Computed values

- Al-terminated RuAl(100): AlH2(N(CH3)3)* -> AlH(N(CH3)3)* + H*: harmonic transition-state theory on RPBE//rev-vdW-DF2 log10 of the forward rate constant in s⁻¹ at 200 °C 4.8, log10 of the forward rate constant in s⁻¹ at 300 °C 6.4, log10 of the forward rate constant in s⁻¹ at 400 °C 7.4, log10(k_rev/s⁻¹) at 300 °C, per site at unit coverages 9.9
- carbon-depositing step CCCC* → CCC* + C* on the (111) face of rhodium: rev-vdW-DF2 (remark: this method missed its lab check) forward barrier Ea,fwd, referenced to the adsorbed reactant 1.21 eV
- OH-terminated amorphous InGaZnO4 (6.9 OH nm⁻²), C atom (in C2H6Al; bonded to 3 H and Al; one of 2 alike) of reacted AlMe3 (split into C2H6Al (on O) and CH3 (on Ga)), coverage 0.86 per nm²: HSE06 ΔSCF on r2SCAN+rVV10 geometries (remark: its lab check passed, but had no case like this; one small patch, and a learned potential made the glass; the surface is metastable, as it has a lower form; other products may be lower) C 1s binding energy (referenced to the vacuum level of the adsorbate-free surface, calibrated to one measured line) 288.27 eV
- gas-phase dissociative ionization e⁻ + SnH3(NMe2) → SnH2(NMe2) + H⁺ + 2 e⁻: PBE0-D3(BJ)//ωB97X-D3(BJ) (remark: not checked against measurements) thermodynamic threshold (T = 0 K) 16.47 eV
- hydroxylated α-Al2O3(0001), with 15.3 bridging OH per nm², Hf atom (in C12H27HfO3; bonded to 3 O, and to 3 O of the surface) of the adsorbed product of the step O-H* + Hf(OtBu)4 → O-Hf(OtBu)3* + tBuOH, coverage 0.73 per nm²: PBEsol ΔSCF on r2SCAN+rVV10 geometries (remark: its lab check passed, but had no case like this; its calibration, in a metal, may not carry over; the product may have lower forms; less sure for a transition metal in a compound) Hf 4f7/2 binding energy (referenced to the vacuum level of the adsorbate-free surface, calibrated to one measured line) 19.58 eV
- alpha-quartz SiO2 [P3221, trigonal], Re incorporated on the Si sublattice: DD-RSH-CAM (remark: a further charge may be stable) minimum stable charge state -3 e
- SiCO glass without hydrogen (carbon content 9 at.%, represented by Si42C10O64), one H2 molecule, at one cell's bottleneck, in a ring of 6 Si, 1 C and 5 O atoms, centred 1.72 Å from the nearest atom of the undisturbed glass, closest contact H to O 2.18 Å, at the transition state: r2SCAN+rVV10 (remark: the glass is a bond-switching model) highest harmonic vibrational wavenumber of the guest in the rigid glass 4520 cm-1, 2nd highest guest harmonic frequency in the frozen-host approximation 870 cm-1, 3rd highest harmonic frequency from the guest-only partial Hessian 690 cm-1, 4th highest harmonic vibrational wavenumber of the guest in the rigid glass 480 cm-1, 5th highest harmonic vibrational wavenumber of the guest in the rigid glass 330 cm-1
- BCl3 on the bare (111) surface of bixbyite In2O3, coverage 0.56 per nm², reacted: split into BCl2 (on O) and Cl (on In), 1 B-Cl bond opened: rev-vdW-DF2//r2SCAN+rVV10 (remark: not checked against measurements; other products may be lower) adsorption energy with surface reaction, referenced to the gas-phase molecule (exothermic negative) -2.92 eV
- cyclo[CH2CH2CH2CH2CHCH]* → cyclo[CH2CH2CH2CHCHCH]* + H* on Ru(10-15): RPBE//rev-vdW-DF2 (remark: not checked against measurements) energy change of the surface reaction, each species adsorbed on its own -0.50 eV
- the aqueous cleavage of the Si-N bond of Si(NH2)F2-NH2 (a cluster model of silicon nitride) by HF, 3 further explicit waters, etchant at 1 mol/L, associative path: LC-ωPBE-D3(BJ)/SMD//B3LYP-D4 (remark: this method missed its lab check) Gibbs free energy of the reactant complex relative to the separated reactants at 25 °C 28.2 kJ/mol, relative Gibbs energy of TS1 (Si-O bond forming and H transfer, 25 °C, separated reactants taken as zero) 40.1 kJ/mol, G_rel of the 1st intermediate (adduct, T = 25 °C, referenced to separated reactants) 8.7 kJ/mol, G(TS2, 2 H transfers) − G(separated reactants) at 25 °C 15.1 kJ/mol, relative Gibbs energy of the adduct INT2 (25 °C, separated reactants as zero) -27.5 kJ/mol, G_rel of the 3rd TS (2 H transfers, T = 25 °C, separated reactants as reference) -21.1 kJ/mol
- wurtzite AlN with Sc on 33.3% of the cation sites, (0001) film at -2% biaxial strain, one quasi-random Al32Sc16N48 cell: PBEsol (remark: not checked against measurements) cell parameter a 3.203 Å, lattice parameter c 5.105 Å
- a-SiC:H (42 at.% H, Si40C44H60), reaction Si-CH3 + HF → Si-F + CH4 of one molecule with one Si-CH3 bond, at one 1.86 Å bond picked as typical, with the attacked Si bonded to 4 C, and the leaving C to 3 H and 1 Si at angles of 107°, 113° and 114° to the bond: transition-state theory on r2SCAN+rVV10 (remark: not checked against measurements; the glass is a bond-switching model; other bonds change too; no tunnelling or back reaction) log10 prefactor (s⁻¹, incl. ZPE term, 900 °C) 12.6
- AlN(0001) with 75% of the surface Al atoms bearing NH2 and 25% bearing NH3, reaction N-H* + Hf(NMe2)4 → N-Hf(NMe2)3* + HNMe2 (Hf(NMe2)4 = tetrakis(dimethylamido)hafnium), 1.00 nm² cell: ωB97M-V//r2SCAN+rVV10 (remark: r2SCAN+rVV10 missed its lab check on barriers; crowded by its periodic images; the polar slab has an unscreened field) activation barrier from the adsorbed state 0.71 eV, transition-state level, with the zero of energy at the separated reactants -0.19 eV
- an O vacancy near the interface of amorphous Al2O3 on amorphous In3GaZn2O8, 1.4 Å into the amorphous Al2O3 from interface 2, at a site bonded to 3 Al: HISS (remark: one site in one model; a nearby site is lower; a lower state of another sort isn't counted; includes a wider rearrangement of the stack; not converged with the cell's size; a lower structure may be missing; the same calculation in HSE06 missed its lab check) effective correlation energy U (negative for negative-U behavior), charge state +1 -1.67 eV
- unsupported (001) thin film of I41/amd anatase TiO2 with a thickness of 6 metal-atom layers, 2×2 cell, with 3 HF taken up on each face per 57 Å² cell: PBEsol on r2SCAN+rVV10 geometries (remark: not checked against measurements; these methods wrongly put other TiO2 phases below rutile) E − E(bulk P42/mnm rutile + free HF) at 0 K -150.4 meV per cation, relative energy of the corresponding bulk phase (bulk rutile, P42/mnm, taken as zero) -63.4 meV per cation
- splitting of surface-bound Si2H6 into adsorbed SiH3SiH2 and one hydrogen adatom on the silicon-terminated (112) face of tetragonal MoSi2 precovered with 19.4 molybdenum atoms per square nanometer, 1.24 nm² cell: RPBE//rev-vdW-DF2 (remark: the surface itself rearranges; the layer rearranges into a lower form than its reference; only an estimate, as no saddle converged; it binds differently on the clean surface) coverage-induced shift of the transition-state energy from its clean-surface value, both relative to the gas phase -3.32 eV